We ran PBE0-D3(BJ) on r2SCAN+rVV10 geometries on the reaction Si-N + H2S → Si-SH + H-N of one molecule with one Si-N bond in amorphous SiCN:H dielectric whose H atomic fraction is 39% (represented by Si₃₆N₂₂C₂₈H₅₄) (at one 1.77 Å bond chosen for its low-energy transition state, attacked Si coordinated by 2 N and 2 C, leaving N by 1 H and 2 Si at 116° and 118° to that bond) (remark: not checked against measurements; the glass is a bond-switching model) and found that its energy of the molecular precursor state relative to the gas-phase molecule plus the empty glass is -0.48 eV.